PET-OMAD-S (machine-learned potential) run on tetragonal GaN₅Sc₄ [I4/mmm] finished: average volume per atom = 10.9 Å^3/atom
PBE+D3(BJ) run on cubic HgLiP [F4̄3m], (111) plane strained biaxially by +3% (remark: without LO-TO splitting) finished: highest optical phonon frequency at Γ = 273 cm⁻¹
DFT (PBEsol) run on thortveitite-type In₂O₇Si₂, (001) plane strained biaxially by -1% (remark: doubtful) finished: hole effective mass (harmonic mean over directions) = 1.983 m₀
DFT (PBE) run on tetragonal Ba₂MnO₆Ta [P4/mmm] finished: theoretical density = 7.348 g/cm3, avg. NN distance r_NN = 2.159 Å, unit-cell edge length a = 4.043 Å, unit cell dimension c = 8.388 Å, Mn-site bond length averaged over the 6 nearest neighbours = 2.086 Å
DFT (PBE) run on orthorhombic Hf₂N₄TiZr [Cmmm], at p = 8 GPa finished: average volume per atom = 10.9 Å^3/atom
DFT (LDA) run on orthorhombic CdS₄Sc₂ [Ama2] finished: hole effective mass (harmonic mean over directions) = 0.590 m₀, energy difference ΔE with respect to the I4̄ ordered configuration = -103.5 meV atom⁻¹
AM05 run on TaAg [P4/nmm], on the lattice of ZrAg finished: average DOS within approximately ±0.2 eV of the Fermi level = 0.872 states/eV per atom, ⟨v_F⟩ = 3.986 10⁵ m/s
TPSS run on trigonal C₃GeSi₃Sn [P3m1], at p = 12 GPa finished: calculated band gap = 0.00 eV
DFT (r2SCAN) run on IPW, 2D slab finished: lowest q = 0 optical phonon frequency ν_opt (minus sign if imaginary) = 80.06 cm⁻¹
PBE+U run on orthorhombic CaMn₂O₆Sc [Pmn2₁] finished: net magnetic moment μ = 0.70 μ_B/atom
DFT (PBE) run on rhombohedral Al₃FeSc₂ [R3̄m] finished: ΔE_f = -0.45 eV atom⁻¹
PBE+D3(BJ) run on trigonal PtS₅SeSn₂ [P3m1], uniaxial strain ∥ [0001]: +0.5% finished: unit-cell edge length a = 3.658 Å, unit cell dimension c = 16.51 Å, theoretical density = 5.833 g/cm3, avg. NN distance r_NN = 2.535 Å, shortest Sn–X distance (X in the first shell) = 2.577 Å, longest Sn bond length in the first coordination shell = 2.675 Å
MACE-MPA-0 (machine-learned potential) run on tetragonal AlN₂Y [P4/mmm] finished: bulk modulus B_0 = 169 GPa
MACE-MPA-0 (machine-learned potential) run on MnFe5Sn2Ge2 [Cm] finished: average volume per atom = 15.1 Å^3/atom
DFT (r2SCAN) run on rhombohedral C₇Nb₃Ta₂V₂ [R3m] finished: ΔE_f = -0.64 eV atom⁻¹
GW (G₀W₀@PBE) run on Ga3AlSb4 [Cm] finished: calculated smallest direct gap = 0.884 eV
DFT (LDA) run on WMoTe4 [P-6m2] (remark: doubtful: it includes the strain energy of another functional's geometry) finished: ΔE_f = -0.19 eV atom⁻¹
DFT (PBE) run on Zr2Fe4SnC [P4/mmm], on the lattice of Ti2Fe4SnC (remark: doubtful) finished: average DOS within approximately ±0.2 eV of the Fermi level = 0.295 states/eV per atom
SevenNet-0 (machine-learned potential) run on hexagonal MoN₂Nb [P6̄m2] finished: lowest q = 0 optical phonon frequency ν_opt (minus sign if imaginary) = 54.07 cm⁻¹
SCAN run on Au2AlSn [P-6m2] finished: calculated band gap = 0.00 eV
DFT (PBE) run on tetragonal O₆SnSr₂Zr [I4/m] finished: average volume per atom = 13.9 Å^3/atom
MACE-MPA-0 (machine-learned potential) run on tetragonal HfO₈Zr₃ [P4̄2m] finished: energy difference ΔE with respect to the Amm2 ordered configuration = -0.195 meV atom⁻¹
DFT (PBEsol) run on Ba2FeVO6 [Pmm2] finished: longest V bond length in the first coordination shell = 1.948 Å
PET-OMat-S (machine-learned potential) run on rhombohedral PdRuSi₄ [R3̄m] finished: isotropic shear modulus μ (Hill approximation) = 17.39 GPa, polycrystalline Young's modulus (Hill) = 50.19 GPa, C11 = 168.1 GPa, C12 = 136.5 GPa, C13 = 132.4 GPa, C33 = 179.6 GPa